Computed values

## hBN with C on B(-1,-1) B(0,0) B(1,1) N(-1,-1) N(-2,-2) N(0,0) and O on N(-1,0) and Be on B(1,0) at (+1.8, +1.8)% strain
ΔSCF with r2SCAN results
triplet energy relative to the ground state: 2.39 eV